r²SCAN+rVV10//rev-vdW-DF2 gives the MeCpH → MeCp + H step on Rh(100), all species adsorbed (MeCpH: 1-methylcyclopentadiene) (remark: the same calculation in rev-vdW-DF2 missed its lab check) a forward activation barrier from the adsorbed reactant of 0.17 eV and a transition-state level on the energy profile, with the gas-phase reactant as zero of -2.92 eV.

RPBE//rev-vdW-DF2 predicts that the reaction Ru(CH2CHCH2)2(cod)* → Ru(CH2CHCH2)2* + cod* on Ru(0001) precovered with 10.1 H per nm² (1.59 nm² cell, cod: 1,5-cyclooctadiene) (remark: the search may have missed a lower arrangement of the layer; DFT didn't follow the whole path; the reactant is unbound in this method, so this means little) has a forward activation barrier from the adsorbed reactant of 2.05 eV.

rev-vdW-DF2 predicts that SiHCl3* → SiHCl2* + Cl* on Si-terminated CoSi2(111) with 16.1 Si/nm² preadsorbed (1.12 nm² surface supercell) (remark: this method missed its lab check on clean surfaces' barriers) has a forward activation barrier from the adsorbed reactant of 0.61 eV, an activation energy of the reverse reaction from the separately adsorbed products of 1.45 eV and a transition-state level on the energy profile, with the gas-phase reactant as zero of 0.25 eV.

r²SCAN+rVV10//rev-vdW-DF2 gives the elementary step SiH4* → SiH3* + H* on Cl-covered Mo(321) with 7.2 preadsorbed Cl atoms per nm² (1.11 nm² surface supercell) (remark: the same calculation in rev-vdW-DF2 missed its lab check on clean surfaces' barriers; an adsorbed state may be short-lived; it may split as it lands) a forward activation barrier from the adsorbed reactant of 0.01 eV.

RPBE//rev-vdW-DF2 predicts that the reaction CH3CH(CH3)OH* → CH3CH(CH2)OH* + H* on Ir(111) precovered with 1.9 (EtCp) per nm² (1.61 nm² cell) has a forward activation barrier from the adsorbed reactant of 1.40 eV.

rev-vdW-DF2 predicts that the step cyclo[CH(SiI2)CHCHCHCH]* → cyclo[CH(SiI)CHCHCHCH]* + I* on silicon-terminated C49-TiSi2(021) (axes a < c < b) (remark: this method missed its lab check) has a forward activation barrier from the adsorbed reactant of 0.09 eV.

RPBE//rev-vdW-DF2 predicts that the surface reaction SiH3CH3* → SiH2CH3* + H* over NiSi(111) (Ni/Si termination) at a Me-amd coverage of 1.9 per nm² (1.54 nm² cell, Me-amd: N,N'-dimethylacetamidinate) (remark: the search may have missed a lower arrangement of the layer; the reactant is unbound in this method, so this means little) has a forward activation barrier from the adsorbed reactant of 0.25 eV.

r²SCAN+rVV10//rev-vdW-DF2 gives *Al(CH3)Cl → *Al(CH3) + *Cl on the Al/Ru-terminated RuAl(110) facet (remark: the same calculation in rev-vdW-DF2 missed its lab check; the slab's lower magnetic state isn't used) a forward activation barrier from the adsorbed reactant of 0.09 eV.

r²SCAN+rVV10//rev-vdW-DF2 predicts that SiH3Cl* scission to SiH3* + Cl* on Si-terminated IrSi (011) (axis convention b < a < c) precovered by 7.6 Si nm⁻² (1.57 nm² surface supercell) (remark: the same calculation in rev-vdW-DF2 missed its lab check on clean surfaces' barriers) has a forward activation barrier from the adsorbed reactant of 0.57 eV and a transition-state level on the energy profile, with the gas-phase reactant as zero of 0.15 eV.

rev-vdW-DF2 gives the reaction SiH2I2* → SiHI2* + H* on Si-terminated TaSi2(10-12) precovered with 7.9 CH3 per nm² (1.53 nm² cell) (remark: this method missed its lab check on clean surfaces' barriers; the surface itself rearranges; an adsorbed state may be short-lived; it may split as it lands; the layer has a lower arrangement that the search missed; the saddle is mainly another motion than the bond's breaking) a forward activation barrier from the adsorbed reactant of 0.67 eV.

rev-vdW-DF2 gives the reaction CH3CH(CH3)OH* → CH3CH(CH2)OH* + H* on Pt(111) (remark: this method missed its lab check) a forward activation barrier from the adsorbed reactant of 0.80 eV and a transition-state level on the energy profile, with the gas-phase reactant as zero of 0.06 eV.

RPBE//rev-vdW-DF2 gives the reaction Cu(CH3NC(CH3)NCH2)* → Cu* + CH3NC(CH3)NCH2* on Al/Cu-terminated η2-CuAl(001) (axes b < c < a) a forward activation barrier from the adsorbed reactant of 0.51 eV.